Simulation summary

According to ωB97M-V/SMD//B3LYP-D4, the aqueous cleavage of the Si-O bond of SiF-O at a corner of the cube Si8O12, whose other corners bear H (a cluster model of SiO2) by water (3 further explicit waters, in pure water, associative path) (remark: this method missed its lab check) has a Gibbs free energy of the reactant complex relative to the separated reactants at 25 °C of 25.0 kJ/mol, a Gibbs free energy change at 25 °C from the separated reactants to transition state 1 (Si-O bond-forming step) of 50.7 kJ/mol, a Gibbs free energy of the first intermediate (adduct) relative to the separated reactants at 25 °C of 12.6 kJ/mol, a free energy of intermediate 2 (an adduct) with respect to the isolated reactants at 25 °C of 25.1 kJ/mol, a ΔG(TS3, Si–O cleavage + H transfer) vs. separated reactants at 25 °C of 63.3 kJ/mol and a ΔG of the product complex vs. separated reactants (25 °C) of 18.5 kJ/mol.

According to DFT-r2SCAN, an O atom (bonded to 1 In and 3 Zn; 2.67 Å from the defect) at an O vacancy holding two H (charge +2; as one H on metal and a hydroxyl; the missing O was bonded to 1 In and 3 Zn; nearest metals Zn at 1.8 Å, In at 2.0 Å, Zn at 2.4 Å, Zn at 2.4 Å and In at 3.6 Å) in amorphous In-Ga-Zn oxide (In:Ga:Zn = 5:1:6) (remark: not checked against measurements; a learned potential made the glass; includes a lasting rearrangement of the glass; without the cell's charged background, about 0.2 eV higher per unit of positive charge; with the core hole its sign may differ) has an O 1s binding energy shift without final-state effects, relative to the O average in the defect-free film of -0.12 eV and an initial-state O 1s core-level shift (CLS) from the same atom's binding energy in the pristine structure of 0.56 eV.

At the r2SCAN+rVV10 level, one NH3 molecule in fluorinated silica glass (SiOF) at 7 at.% F (simulated as Si36F8O68) (at one cell's bottleneck, centred 2.26 Å from the nearest atom of the undisturbed glass, closest contact H to O 2.19 Å, at the transition state) (remark: the glass is a bond-switching model; a lower path may be missing) shows a total Bader charge of the molecule of 0.04 e, an internuclear distance of the longest bond in the molecule of 1.019 Å, a maximum atomic displacement of the glass of 0.52 Å and a strain energy E_strain of the host glass of 0.53 eV.

At the PBEsol on HSE06 geometries level, W(i) in corundum (Al2O3) (charge +1, spin 1/2, about Ci symmetry, nucleus: O with 4 Al at 1.86 to 2.22 Å and 1 W at 2.13 Å, 2.13 Å from the atom with the most spin, mean of 2 alike) shows a ¹⁷O Fermi contact term of -0.79 MHz, a ¹⁷O dipolar hyperfine coupling T (A∥ = a_iso + 2T) of -6.21 MHz, a ¹⁷O nuclear quadrupole coupling e²Qq/h of -1.47 MHz and a Voronoi spin population of the atom of 0.053 electrons.